B2GP-PLYP-D3(BJ)//ωB97X-D3(BJ) gives electron-impact cracking of SnBr3I gas to SnBr3⁺ + I + 2e⁻ (remark: not checked against measurements) a thermodynamic threshold (T = 0 K) of 10.60 eV. B2GP-PLYP-D3(BJ)//ωB97X-D3(BJ) gives the electron-attachment-induced fragmentation of vapor-phase TeOF2 into TeOF⁻ and neutral F (remark: not checked against measurements) a thermodynamic threshold (T = 0 K) of 2.13 eV. CCSD(T)//ωB97X-D3(BJ) predicts that the gas-phase dissociative ionization e⁻ + SnMeBr2 → SnBr2 + CH3⁺ + 2 e⁻ (remark: not checked against measurements) has a thermodynamic threshold (T = 0 K) of 10.78 eV. PBE0-D3(BJ)//ωB97X-D3(BJ) predicts that the gas-phase dissociative ionization e⁻ + Al(OMe)3 → Al(OMe)2 + OCH3⁺ (rearranged) + 2 e⁻ (remark: not checked against measurements) has a thermodynamic threshold (T = 0 K) of 11.95 eV. CCSD(T)//ωB97X-D3(BJ) predicts that electron-impact cracking of AsS2 gas to AsS⁺ + S + 2e⁻ (remark: not checked against measurements) has a thermodynamic threshold (T = 0 K) of 10.33 eV. PBE0-D3(BJ)//ωB97X-D3(BJ) predicts that the gas-phase dissociative ionization e⁻ + Si(nPr)(OMe) → Si(OMe)⁺ + nPr + 2 e⁻ (remark: not checked against measurements) has a thermodynamic threshold (T = 0 K) of 9.21 eV. r2SCAN-D4//ωB97X-D3(BJ) predicts that the gas-phase ion-pair formation e⁻ + AlH2(iPr) → AlH2⁻ + iPr⁺ + e⁻ (remark: not checked against measurements) has a thermodynamic threshold (T = 0 K) of 9.17 eV. B2GP-PLYP-D3(BJ)//ωB97X-D3(BJ) gives the electron-attachment-induced fragmentation of vapor-phase SF3Cl into SF2Cl⁻ and neutral F (remark: not checked against measurements) a thermodynamic threshold (T = 0 K) of 0.16 eV. CCSD(T)//ωB97X-D3(BJ) gives the electron-attachment-induced fragmentation of vapor-phase MoHF2 into MoF2⁻ and neutral H (remark: not checked against measurements; a ground state's spin is unsure) a thermodynamic threshold (T = 0 K) of 1.25 eV. ωB97M-V//ωB97X-D3(BJ) predicts that the gas-phase dissociative ionization e⁻ + Mo(NtBu)2(OH) → Mo(NtBu)(OH) + NtBu⁺ (rearranged) + 2 e⁻ (remark: not checked against measurements) has a thermodynamic threshold (T = 0 K) of 10.35 eV. CCSD(T)//ωB97X-D3(BJ) predicts that the gas-phase EI fragmentation of GeH2(NH3) giving [GeH2]⁺ (a loose complex of fragments) + NH3 + 2e⁻ (remark: not checked against measurements) has a thermodynamic threshold (T = 0 K) of 9.76 eV. ωB97M-V//ωB97X-D3(BJ) predicts that the gas-phase dissociative electron attachment e⁻ + AlMe2(NSi2H6) → AlMe(NSi2H6)⁻ + CH3 (remark: not checked against measurements) has a thermodynamic threshold (T = 0 K) of 2.16 eV. PBE0-D3(BJ)//ωB97X-D3(BJ) predicts that the gas-phase ion-pair formation e⁻ + HfCl4(OMe2) → HfCl3(OMe2)⁺ + Cl⁻ + e⁻ (remark: not checked against measurements) has a thermodynamic threshold (T = 0 K) of 7.11 eV. PBE0-D3(BJ)//ωB97X-D3(BJ) gives the electron-attachment-induced fragmentation of vapor-phase LuOCl into LuCl⁻ and neutral O (remark: not checked against measurements) a thermodynamic threshold (T = 0 K) of 5.11 eV. ωB97M-V//ωB97X-D3(BJ) gives the gas-phase dissociative electron attachment e⁻ + RuMeCl3 → RuCl3⁻ + CH3 (remark: not checked against measurements; a ground state's spin is unsure) a thermodynamic threshold (T = 0 K) of -1.82 eV. B2GP-PLYP-D3(BJ)//ωB97X-D3(BJ) predicts that the gas-phase dissociative ionization e⁻ + Mo(PhEt)(CO) → Mo(PhEt)⁺ + CO + 2 e⁻ (PhEt: ethylbenzene) (remark: not checked against measurements) has a thermodynamic threshold (T = 0 K) of 7.98 eV. PBE0-D3(BJ)//ωB97X-D3(BJ) gives the gas-phase dissociative electron attachment e⁻ + TaCl5(NCMe) → TaCl4(NCMe) + Cl⁻ (NCMe: acetonitrile) (remark: not checked against measurements) a thermodynamic threshold (T = 0 K) of 0.05 eV. r2SCAN-D4//ωB97X-D3(BJ) predicts that the gas-phase dissociative ionization e⁻ + BCl3(PMe3) → BCl2(PMe3)⁺ + Cl + 2 e⁻ (remark: not checked against measurements) has a thermodynamic threshold (T = 0 K) of 9.97 eV. r2SCAN-D4//ωB97X-D3(BJ) predicts that the electron-attachment-induced fragmentation of vapor-phase ClF5 into ClF4⁻ and neutral F (remark: not checked against measurements) has a thermodynamic threshold (T = 0 K) of -3.38 eV. PBE0-D3(BJ)//ωB97X-D3(BJ) gives the gas-phase dissociative ionization e⁻ + triaz → (CH3)2CHNNNC(CH3)2⁺ + H + 2 e⁻ (parent molecule: the neutral radical of the 1,3-diisopropyltriazenido ligand) (remark: not checked against measurements) a thermodynamic threshold (T = 0 K) of 9.21 eV. ωB97M-V//ωB97X-D3(BJ) predicts that the gas-phase ion-pair formation e⁻ + c-C5H10 → C5H9⁺ (SMILES [CH]1CCCC1) + H⁻ + e⁻ (parent molecule: cyclopentane) (remark: not checked against measurements) has a thermodynamic threshold (T = 0 K) of 10.30 eV. ωB97M-V//ωB97X-D3(BJ) gives the gas-phase dissociative electron attachment e⁻ + GaMe2(NSi2H6) → GaMe2 + NSi2H6⁻ (remark: not checked against measurements) a thermodynamic threshold (T = 0 K) of 1.31 eV. B2GP-PLYP-D3(BJ)//ωB97X-D3(BJ) predicts that the gas-phase electron-impact dissociative ionization CoI(CO)2 + e⁻ → CO⁺ + CoI(CO) + 2e⁻ (remark: not checked against measurements) has a thermodynamic threshold (T = 0 K) of 15.02 eV. r2SCAN-D4//ωB97X-D3(BJ) gives the gas-phase ion-pair formation e⁻ + B(CH2Ph)Cl2 → BCl2⁻ + CH2Ph⁺ + e⁻ (remark: not checked against measurements) a thermodynamic threshold (T = 0 K) of 9.81 eV.